DFT results

| Formula | Space group | Case | Functional | Result |
|---|---|---|---|---|
| Cu₂GeO₅ | C2/c, #15 | - | r²SCAN | magnetic moment 0.0 μB/atom |
| ZrNb₂Fe₅ | R3m, #160 | (11-20) surface | r²SCAN | surface energy 2.5 J/m2 |
| WSi₂B₂ | Aea2, #41 | - | r²SCAN | formation energy 0.1 eV/atom |
| BaSrCu₂O₄ | P4₂/nnm, #134 | - | r2SCAN+U | formation energy -1.9 eV/atom |
| Ag2CdSiSeS3 | Cm | - | HSE | calculated least direct gap 2.00 eV |
| InHfPSe₆ | P2₁/c, #14 | - | r2SCAN+rVV10 | magnetic moment 0.0 μB/atom |
| BaCa2V18O48 | P-1 | - | r2SCAN+U | bulk modulus 40 GPa |
| NiRuTaO₆ | Pmn2₁, #31 | - | r2SCAN+U | shear modulus 91 GPa; Young's modulus 239 GPa |
| Y₃MoN₅ | P2₁/c, #14 | - | r²SCAN | formation energy -1.5 eV/atom |
| Ti3Mn4Al | P4/mmm | - | r²SCAN | largest atomic moment 2.84 μB; magnetisation 0.69 T; size of the spin polarisation at Fermi level 49 % |
| MnFeO₂(OH) | Pmmn, #59 | - | r2SCAN+U+rVV10 | density 4.05 g/cm³; energy above competing phases 135 meV/atom |
| cubic perovskite silver metaniobate | - | - | G0W0@r2SCAN (with r2SCAN's spin-orbit coupling added) | calculated least direct gap by G0W0 with spin-orbit coupling 3.02 eV; calculated excess of the least direct gap over the band gap by G0W0 with spin-orbit coupling 0.34 eV |